DFT results

Crystal; Space group; Case; Functional; Remark; Substitution energy [eV]
trigonal Ga₃InSeS₃; P3m1, trigonal; As on the Se site, 1/4 substitution; LDA; doubtful: it includes the strain energy of another functional's geometry; 1.7
hexagonal MoTiS₄; P6̄m2, hexagonal; P on the S site (next to 3 Ti), 1/16 substitution; PET-OMAD-S (machine-learned potential); doubtful: it includes the strain energy of another functional's geometry; 2.2
hexagonal MoW₂TaS₈; P6̄m2, hexagonal; Te on the S site (site 4 of 4), 1/24 substitution; PBEsol; doubtful: it includes the strain energy of another functional's geometry; 1.5
trigonal Pb₃S₂Te; P3̄m1, trigonal; As on the Te site, 1/4 substitution; PBE; doubtful; 1.4
orthorhombic ordered Ge₀.₅Si₀.₅O₂; Cmmm, orthorhombic; Al on the Si site, 1/4 substitution; PW91; doubtful: it includes the strain energy of another functional's geometry; 0.7
jacutingaite (HgPt₂Se₃); -; In on the Pt site (4-fold site), 1/12 substitution; PET-OMAD-S (machine-learned potential); -; 0.5
orthorhombic Ni₃Nb; Pmmn, orthorhombic; Ta on the Nb site, 1/8 substitution; PBEsol; -; -0.2
monoclinic Ga₂In₆PAs₇; Pm, monoclinic; Si on the Ga site (next to 3 As and 1 P), 1/4 substitution; r²SCAN+rVV10; doubtful; 1.3